Calculated properties

We ran r2SCAN+rVV10 on the reaction Si-CH3 + HF → Si-F + CH4 of one molecule with one Si-CH3 bond in hydrogenated amorphous SiCN with 39 atomic percent hydrogen (simulated as Si$_{36}$N$_{22}$C$_{28}$H$_{54}$) (scission of one 1.85 Å bond chosen for its low-energy product, with 2 N and 2 C around the attacked silicon and 3 H and 1 Si around the leaving carbon, whose other bonds lie 108°, 110° and 114° from it) (remark: the glass is a bond-switching model; the highest of 2 saddles) and found that its zero-point correction to the transition-state energy (relative to the free gas and the empty glass) is 0.02 eV.